Computed values

At the r2SCAN+rVV10 with independent particles and HSE06's gap, where absorption reaches 1 per μm level, rock-salt PbSe (geometry from r2SCAN plus rVV10 nonlocal correlation) shows a calculated optical bandgap (Eg^opt) of 0.94 eV. Experiment gives it a band gap of 0.27 eV (approximate).

According to r2SCAN with independent particles and HSE06's gap, where absorption reaches 1 per μm, defect chalcopyrite Ga2CdS4 (at the r2SCAN geometry) has a calculated optical bandgap (Eg^opt) of 3.33 eV. Measurements on it find a band gap of 3.4 eV (indirect, optical absorption).

At the r2SCAN with independent particles and HSE06's gap, where absorption reaches 1 per μm level, Ho2Ba3P4S16 in Pbcn (at the r2SCAN geometry) (remark: 4f levels left out) shows a calculated optical bandgap (Eg^opt) of 3.59 eV.

At the r2SCAN+rVV10 with independent particles and HSE06's gap, where absorption reaches 1 per μm level, CsLu7S11 in Cmce (on the r2SCAN+rVV10 structure) (remark: by direct transitions alone, 0.49 eV above the indirect gap) shows a calculated optical bandgap (Eg^opt) of 3.28 eV.

According to G0W0 and the Bethe-Salpeter equation, for the lowest exciton, which may be dark or indirect, Cs2CdGe3S8 in P212121 (on the r2SCAN+rVV10 structure) has a calculated optical bandgap (Eg^opt) of 3.57 eV. Experiment gives it a band gap of 3.38 eV (orthorhombic).

According to G0W0 and the Bethe-Salpeter equation, for the lowest exciton, which may be dark or indirect, the lithium nitride Li3N in P6/mmm (at the r2SCAN geometry) (remark: estimated for the indirect exciton, with the direct one at 2.34 eV) has a calculated optical bandgap (Eg^opt) of 2.13 eV. When Li3N (P6/mmm) is measured, the band gap is 2.2 eV (300 K).

At the G0W0 and the Bethe-Salpeter equation, for the lowest exciton, which may be dark or indirect level, P-phase NbNaO3 in Pbcm (at the r2SCAN geometry) shows a calculated optical bandgap (Eg^opt) of 3.68 eV. Measurements on it find a band gap of 3.45 eV (orthorhombic perovskite).

According to G0W0 and the Bethe-Salpeter equation, for the lowest exciton, which may be dark or indirect, the cesium copper niobium selenide Cs2CuNbSe4 in Fddd (geometry from r2SCAN plus rVV10 nonlocal correlation) (remark: estimated for the indirect exciton, with the direct one at 2.18 eV) has a calculated optical bandgap (Eg^opt) of 1.87 eV.

At the r2SCAN with independent particles and G0W0's gap, where absorption reaches 1 per μm level, KTaO3 in Pm-3m (on the r2SCAN structure) (remark: by direct transitions alone, 0.72 eV above the indirect gap) shows a calculated optical bandgap (Eg^opt) of 4.61 eV. Measurements on KTaO3 (Pm-3m) find a band gap of 3.6 eV (n-type).

At the r2SCAN with independent particles and HSE06's gap, where absorption reaches 1 per μm level, the barium chromium oxide BaCrO4 in Pnma (at the r2SCAN geometry) shows a calculated optical bandgap (Eg^opt) of 4.41 eV. Experiment gives it a band gap of 2.63 eV.

At the r2SCAN with independent particles and HSE06's gap, where absorption reaches 1 per μm level, zinc-blende GaP (at the r2SCAN geometry) (remark: by direct transitions alone, 0.58 eV above the indirect gap) shows a calculated optical bandgap (Eg^opt) of 2.84 eV. When it is measured, the band gap is 2.26 eV (zinc blende, indirect).

At the r2SCAN with independent particles and r2SCAN's gap, where absorption reaches 1 per μm level, BN in F-43m (at the r2SCAN geometry) (remark: by direct transitions alone, 4.58 eV above the indirect gap) shows a calculated optical bandgap (Eg^opt) of 9.59 eV. Measurements on it find a band gap of 6.1 eV (cubic, single crystal, indirect, absorption onset, reflectance and transmittance).